r2SCAN molecular dynamics predicts that one impact of a neutral 25 eV Ar atom on GaN(0001) surface with Cl at three-quarter coverage with respect to the top Ga layer (incident along the normal, aimed at a point 0.1 Å from the middle of the widest gap between the top atoms, on a line that passes 0.89 Å from Ga 0.1 Å below the top and 0.96 Å from N 0.7 Å below the top, slab at 0 K, depths below the host's highest atom, negative above it) (remark: one trajectory, not a mean) has a total kinetic energy of the slab atoms after 237 fs of 10.87 eV and a total kinetic energy of the slab atoms after 278.4 fs of 8.35 eV.
r2SCAN molecular dynamics predicts that one impact of a neutral 50 eV Ar atom on bare Si0.5Ge0.5(100)-p(2×2) with asymmetric dimers (incident at 55° from the normal, on a line that passes 0.66 Å from Si 3.0 Å below the top and 1.91 Å from Si 1.8 Å below the top, slab at 0 K, depths below the host's highest atom, negative above it) (remark: one trajectory, not a mean) has a total kinetic energy of the slab atoms after 0.8 fs of 0.00 eV, a total kinetic energy of the slab atoms after 5 fs of 0.00 eV, a total kinetic energy of the slab atoms after 9.2 fs of 0.00 eV, a total kinetic energy of the slab atoms after 13.4 fs of 0.00 eV, a total kinetic energy of the slab atoms after 17.6 fs of 0.00 eV and a total kinetic energy of the slab atoms after 21.8 fs of 0.01 eV.
r2SCAN molecular dynamics predicts that one impact of a neutral 35 eV Ar atom on clean Si(100)-p(2×2) asymmetric-dimer surface after addition of 10.2 Cl/nm² (incident along the normal, aimed at a point 0.1 Å from the middle of the widest gap between the top atoms, on a line that passes 0.29 Å from Cl 1.1 Å below the top and 0.60 Å from Si 3.0 Å below the top, slab at 0 K, depths below the host's highest atom, negative above it) (remark: one trajectory, not a mean) has a total kinetic energy of the slab atoms after 301.5 fs of 11.68 eV and a total kinetic energy of the slab atoms after 343.5 fs of 10.26 eV.
r2SCAN molecular dynamics predicts that one impact of a neutral 50 eV Ar atom on F-bearing amorphous SiO2, rearranged (incident at 30° from the normal, on a line that passes 1.24 Å from O 2.6 Å below the top and 1.90 Å from Si 4.0 Å below the top, slab at 0 K, depths below the host's highest atom, negative above it) (remark: one trajectory, not a mean; a learned potential made the glass) has a total kinetic energy of the slab atoms after 160 fs of 9.54 eV.
r2SCAN molecular dynamics gives one impact of a neutral 50 eV Ar atom on bare Ge(100), with buckled dimers (p(2×2)) (incident along the normal, on a line that passes 0.78 Å from Ge 3.0 Å below the top and 1.28 Å from Ge 4.4 Å below the top, slab at 0 K, depths below the host's highest atom, negative above it) (remark: one trajectory, not a mean) a total kinetic energy of the slab atoms after 650.1 fs of 7.90 eV and a total kinetic energy of the slab atoms after 692.1 fs of 8.95 eV.
r2SCAN molecular dynamics predicts that one impact of a neutral 75 eV Ar atom on bare Ru(0001) (incident along the normal, aimed at a point 0.1 Å from the highest Ru atom, on a line that passes 0.10 Å from Ru at the top and 1.48 Å from Ru 2.0 Å below the top, slab at 0 K, depths below the host's highest atom, negative above it) (remark: one trajectory, not a mean) has a total kinetic energy of the slab atoms after 0.7 fs of 0.00 eV, a total kinetic energy of the slab atoms after 4.1 fs of 0.00 eV, a total kinetic energy of the slab atoms after 7.5 fs of 0.00 eV, a total kinetic energy of the slab atoms after 10.9 fs of 0.00 eV, a total kinetic energy of the slab atoms after 14.5 fs of 0.28 eV and a total kinetic energy of the slab atoms after 17.8 fs of 13.77 eV.
r2SCAN molecular dynamics predicts that one impact of a neutral 25 eV He atom on bare W(100) (incident along the normal, on a line that passes 1.16 Å from W at the top and 1.63 Å from W at the top, slab at 0 K, depths below the host's highest atom, negative above it) (remark: one trajectory, not a mean) has a total kinetic energy of the slab atoms after 0.4 fs of 0.00 eV, a total kinetic energy of the slab atoms after 2.3 fs of 0.00 eV, a total kinetic energy of the slab atoms after 4.1 fs of 0.00 eV, a total kinetic energy of the slab atoms after 6 fs of 0.00 eV, a total kinetic energy of the slab atoms after 8 fs of 0.01 eV and a total kinetic energy of the slab atoms after 10.3 fs of 0.14 eV.
r2SCAN molecular dynamics gives one impact of a neutral 50 eV Ar atom on O/Mo(110) (2×1), θ = 0.5 ML, threefold-hollow adsorption (incident along the normal, aimed at a point 0.1 Å from the middle of the widest gap between the top atoms, on a line that passes 1.57 Å from Mo 0.1 Å below the top and 1.60 Å from Mo 0.1 Å below the top, slab at 0 K, depths below the host's highest atom, negative above it) (remark: one trajectory, not a mean) a total kinetic energy of the slab atoms after 0.8 fs of 0.00 eV, a total kinetic energy of the slab atoms after 5 fs of 0.00 eV, a total kinetic energy of the slab atoms after 9.2 fs of 0.00 eV, a total kinetic energy of the slab atoms after 13.4 fs of 0.01 eV, a total kinetic energy of the slab atoms after 17.8 fs of 0.08 eV and a total kinetic energy of the slab atoms after 22.5 fs of 1.02 eV.